First-principles data

LaIrF7 (P2_1/c) was studied in DFT-r2SCAN, where its absolute value of eQV_zz/h at the iridium nucleus equals 860 MHz and its highest Ir NQR frequency equals 430 MHz.
SrIrCuAl5 (Imm2) was studied in DFT-r2SCAN, where its absolute value of eQV_zz/h at the iridium nucleus equals 121 MHz and its highest Ir NQR frequency equals 62.1 MHz.
BaMg4Au (Pmma) was studied in DFT-r2SCAN, where its absolute value of eQV_zz/h at the gold nucleus equals 97.8 MHz and its highest Au NQR frequency equals 50.3 MHz.
Within DFT-r2SCAN, Cr2IrAl2B2 (Cmmm) is found to have an absolute value of eQV_zz/h at the iridium nucleus of 36.2 MHz and a highest Ir NQR frequency of 19.4 MHz.
Within DFT-r2SCAN, VAu2 (Immm) is found to have an absolute value of eQV_zz/h at the gold nucleus of 195 MHz and a highest Au NQR frequency of 97.8 MHz.
Within DFT-r2SCAN, Sc3Ir2CuAl3 (P-62m) is found to have an absolute value of eQV_zz/h at the iridium nucleus of 585 MHz and a highest Ir NQR frequency of 293 MHz.
Within r2SCAN+U, Mg2MnIrO6 (R3) is found to have an absolute value of eQV_zz/h at the iridium nucleus of 210 MHz and a highest Ir NQR frequency of 105 MHz.
Li2IrPdN (P4/mmm) was studied in DFT-r2SCAN, where its absolute value of eQV_zz/h at the iridium nucleus equals 699 MHz and its highest Ir NQR frequency equals 349 MHz.
Within r2SCAN+rVV10, K2OsO2Br4 (I4/mmm) is found to have an absolute value of eQV_zz/h at the osmium nucleus of 1586 MHz and a highest Os NQR frequency of 793 MHz.
Cs2KHgBr5 (Cmc2_1) was studied in r2SCAN+rVV10, where its absolute value of eQV_zz/h at the mercury nucleus equals 59.5 MHz and its highest Hg NQR frequency equals 31.8 MHz.
Within DFT-r2SCAN, LuOsB4 (Pbam) is found to have an absolute value of eQV_zz/h at the osmium nucleus of 132 MHz and a highest Os NQR frequency of 70.4 MHz.
BiPdIrO6 (P42nm) was studied in DFT-r2SCAN, where its absolute value of eQV_zz/h at the iridium nucleus equals 444 MHz and its highest Ir NQR frequency equals 246 MHz.